Simulation summary

formula; space group; system; method; result; observed
wurtzite zinc(II) selenide; P63mc, #186; (11-20) face, 6.1 Å slab; GGA-PBE; surface energy 0.29 J/m²; ZnSe (F-43m): surface energy = 0.6 J/m² ((110) face, fracture energy, fracture experiments)
Sn2In; P21, #4; (100) face, 8.9 Å slab; GGA-PBE; average DOS within approximately ±0.2 eV of the Fermi level 0.410 states/eV per atom; -